{"formula": "CuInTe2", "sg": "Pmn21, #31", "case": "neutral native Cu interstitial (Cu_i), supercell size: 32 atoms, reference: pure elements", "xc": "HSE06", "remark": "doubtful: it includes the strain energy of another functional's geometry", "ΔEf [eV]": 1.1}
{"formula": "Hf3ZrC2S2", "sg": "P3m1", "case": "neutral Hf vacancy (site 2 of 3), 32-atom cell, from the pure elements", "xc": "r²SCAN-L", "remark": "doubtful: it includes the strain energy of another functional's geometry", "ΔEf [eV]": 3.5}
{"formula": "ordered PbS0.5Se0.25Te0.25", "sg": "Pm, #6", "case": "neutral vacant Pb site (VPb) (next to 1 S, 4 Se and 1 Te), supercell size: 32 atoms, reference: pure elements", "xc": "SevenNet-0 (machine-learned potential)", "remark": "doubtful: it includes the strain energy of another functional's geometry", "ΔEf [eV]": 1.2}
{"formula": "NaScIn2Cl6", "sg": "R3, #146", "case": "neutral native In interstitial (In_i), supercell size: 30 atoms, reference: pure elements", "xc": "PBEsol", "remark": "doubtful", "ΔEf [eV]": 1.6}
{"formula": "Ba2ZnSi3", "sg": "Fmmm", "case": "neutral Si vacancy (site 1 of 2), 24-atom cell, from the pure elements", "xc": "HSE06", "remark": "doubtful: it includes the strain energy of another functional's geometry", "ΔEf [eV]": 2.3}
{"formula": "LaPdZnGe2", "sg": "I-4m2, #119", "case": "neutral Zn-on-Pd antisite defect (ZnPd), supercell size: 25 atoms, reference: pure elements", "xc": "HSE06", "remark": "doubtful: it includes the strain energy of another functional's geometry", "ΔEf [eV]": 1.4}
{"formula": "ordered Sc0.25In0.375Ga0.375N", "sg": "Cm, #8", "case": "neutral vacant N site (VN) (site 1 of 8), supercell size: 32 atoms, reference: pure elements", "xc": "r2SCAN", "ΔEf [eV]": 2.6}
{"formula": "Y3Si", "sg": "Pnma", "case": "neutral Y vacancy (3-fold site), 32-atom cell, Y-rich", "xc": "r²SCAN+rVV10", "remark": "doubtful: it includes the strain energy of another functional's geometry", "ΔEf [eV]": 2.3}
{"formula": "CaPt3Al2", "sg": "P6/mmm", "case": "neutral Ca interstitial, 36-atom cell, from the pure elements", "xc": "PBEsol", "ΔEf [eV]": -0.3}
{"formula": "ordered InP0.5As0.375Sb0.125", "sg": "P3m1, #156", "case": "neutral In-on-P antisite defect (InP) (site 4 of 4), supercell size: 48 atoms, reference: pure elements", "xc": "PET-OMat-S (machine-learned potential)", "ΔEf [eV]": 1.8}
{"formula": "ordered Hf0.5Zr0.5S1.25Te0.75", "sg": "P1, #1", "case": "neutral vacant Te site (VTe) (site 3 of 3), supercell size: 24 atoms, reference: pure elements", "xc": "HSE06+D3(BJ)", "remark": "doubtful: it includes the strain energy of another functional's geometry", "ΔEf [eV]": 3.6}
{"formula": "CsGaBiH", "sg": "P3m1, #156", "case": "neutral vacant Cs site (VCs), supercell size: 36 atoms, reference: pure elements", "xc": "PET-OMat-S (machine-learned potential)", "ΔEf [eV]": 1.5}
{"formula": "MnAt2", "sg": "C2/m", "case": "neutral Li interstitial, 36-atom cell, At-rich", "xc": "r²SCAN+rVV10", "ΔEf [eV]": 0.0}
{"formula": "ZrCd3", "sg": "Pm-3m, #221", "case": "neutral vacant Cd site (VCd), 32-atom supercell, Cd-rich conditions", "xc": "LDA", "remark": "doubtful: it includes the strain energy of another functional's geometry", "ΔEf [eV]": 2.1}
{"formula": "InAl2NP2", "sg": "I-4m2, #119", "case": "neutral interstitial Li atom (Li_i), supercell size: 30 atoms, reference: pure elements", "xc": "MACE-MPA-0 (machine-learned potential)", "ΔEf [eV]": -0.4}
{"formula": "Hf2ZrTaS8", "sg": "P2/m, #10", "case": "neutral vacant S site (VS) (site 3 of 4), supercell size: 24 atoms, reference: pure elements", "xc": "GAM", "remark": "doubtful: it includes the strain energy of another functional's geometry", "ΔEf [eV]": 3.4}
{"formula": "La4Ir3Cu", "sg": "Pmm2, #25", "case": "neutral vacant Ir site (VIr) (site 2 of 3), supercell size: 32 atoms, reference: pure elements", "xc": "r²SCAN+D3(BJ)-ATM", "remark": "doubtful: it includes the strain energy of another functional's geometry", "ΔEf [eV]": 1.2}
{"formula": "TaCuAl2", "sg": "P4/mmm, #123", "case": "neutral vacant Al site (VAl), supercell size: 32 atoms, reference: pure elements", "xc": "LDA", "remark": "doubtful: it includes the strain energy of another functional's geometry", "ΔEf [eV]": 2.6}
{"formula": "V7Pd", "sg": "I4/mmm, #139", "case": "neutral vacant vanadium site (Va_V) (next to 2 Pd and 12 V), 32-atom supercell, V-rich conditions", "xc": "r²SCAN+rVV10", "ΔEf [eV]": 3.0}
{"formula": "CaLa2Zn", "sg": "P4mm", "case": "neutral Zn vacancy, 32-atom cell, from the pure elements", "xc": "MACE-MPA-0 (machine-learned potential)", "ΔEf [eV]": 1.0}
{"formula": "CoPt4", "sg": "I4/mmm, #139", "case": "neutral vacant Co site (VCo), 25-atom supercell, Co-rich conditions", "xc": "HSE06", "remark": "doubtful: it includes the strain energy of another functional's geometry", "ΔEf [eV]": 2.6}
{"formula": "Mg5Pd", "sg": "P4/mmm, #123", "case": "neutral vacant Pd site (VPd), 24-atom supercell, Pd-rich conditions", "xc": "r²SCAN+SOC", "remark": "doubtful: it includes the strain energy of another functional's geometry", "ΔEf [eV]": 1.8}
{"formula": "ordered Sc3.5Ga1.5N", "sg": "Cmmm, #65", "case": "neutral vacant N site (VN), supercell size: 24 atoms, reference: pure elements", "xc": "r²SCAN+SOC", "remark": "doubtful: it includes the strain energy of another functional's geometry", "ΔEf [eV]": 5.2}
{"formula": "Ca4Sb2S", "sg": "I-42d, #122", "case": "neutral vacant Sb site (VSb), supercell size: 28 atoms, reference: pure elements", "xc": "PET-OMAD-S (machine-learned potential)", "ΔEf [eV]": 3.2}